Within hybrid DFT (HSE06), Pb₄STe₃ (space group C2/m, #12) is found to have an E_f of -0.47 eV atom⁻¹.
Within vdW-DF-cx, Hf₄AgCu (space group P4/mmm, #123) is found to have an E_f of -0.15 eV atom⁻¹.
Cd6ZnS2Se5 (space group R3m) was studied in DFT (r2SCAN), where its E_f equals -0.78 eV atom⁻¹.
Within PBEsol+D3(BJ), Ga₄TeS₃ (space group P3m1, #156) is found to have an E_f of -0.57 eV atom⁻¹.
Within hybrid DFT (HSE06), Ag₄CuGaAs (space group P4/mmm, #123) (remark: doubtful: it relaxed to a cell whose proportions differ from the given one's by over 8%) is found to have an E_f of 0.06 eV atom⁻¹.
Within hybrid DFT (HSE06), Cd₂Zn₂S₃Te (space group P3m1, #156) is found to have an E_f of -0.71 eV atom⁻¹.
Within DFT (r2SCAN), Cs₃RbPd₂Te₃Se (space group P1, #1) is found to have an E_f of -0.98 eV atom⁻¹.
Within DFT-PBEsol, LiTaOsSi (space group F-43m) is found to have an E_f of -0.49 eV atom⁻¹.
BaMg₃O₄ (space group Pm3̄m, #221) was studied in DFT-PBEsol, where its E_f equals -2.15 eV atom⁻¹.
When BeS (F-43m) is measured, the formation enthalpy is -55.8 kcal/mol, or -1.21 eV/atom (298 K). wurtzite beryllium sulphide was studied in optB86b-vdW, where its E_f equals -1.24 eV atom⁻¹.
As measured, MgSe (Fm-3m) has a formation enthalpy of -272 kJ/mol (NaCl type (B1), 298 K). rock salt magnesium selenide (space group Fm3̄m, #225) was studied in MACE-MPA-0+D3(BJ) (machine-learned potential), where its E_f equals -1.33 eV atom⁻¹.
Within DFT (r2SCAN), Ge4S3Te (space group R3m) is found to have an E_f of 0.01 eV atom⁻¹.
Pb2MgSSe2 (space group Imm2) was studied in r2SCAN+SOC (remark: doubtful: it includes the strain energy of another functional's geometry), where its E_f equals -0.83 eV atom⁻¹.
NaZnAs (space group P6̄m2, #187) was studied in DFT (r2SCAN), where its E_f equals -0.51 eV atom⁻¹.
TiVInC (space group P-3m1) was studied in r2SCAN+D3(BJ), where its E_f equals -0.65 eV atom⁻¹.
Experiment gives Cu2GeSe3 (Imm2) a formation enthalpy of -173.9 kJ/mol, or -0.3004 eV/atom (298 K, EMF). Within hybrid DFT (HSE06), orthorhombic copper germanium selenide (remark: doubtful: it includes the strain energy of another functional's geometry) is found to have an E_f of -0.35 eV atom⁻¹.
Within MACE-MPA-0+D3(BJ) (machine-learned potential), Cd₂SiTe₄ (space group I4̄2m, #121) is found to have an E_f of -0.20 eV atom⁻¹.
Within hybrid DFT (HSE06), Ta₂NbVN₄ (space group Pmm2, #25) is found to have an E_f of -1.26 eV atom⁻¹.
Within hybrid DFT (HSE06), PbTi2O5 (space group C2) is found to have an E_f of -2.68 eV atom⁻¹.
YCu₄Ga₂ (space group I4/mmm, #139) was studied in DFT-PBEsol, where its E_f equals -0.29 eV atom⁻¹.
Within DFT (r2SCAN), SrAu₅ (space group F4̄3m, #216) is found to have an E_f of -0.46 eV atom⁻¹.
Within hybrid DFT (HSE06), CoRhAs₂ (space group Pmn2₁, #31) is found to have an E_f of -0.36 eV atom⁻¹.
Within MACE-MPA-0 (machine-learned potential), K₂CsOBr (space group P4/mmm, #123) is found to have an E_f of -1.40 eV atom⁻¹.
Within DFT (r2SCAN), BiGaAlAs3 (space group C2221) is found to have an E_f of -0.18 eV atom⁻¹.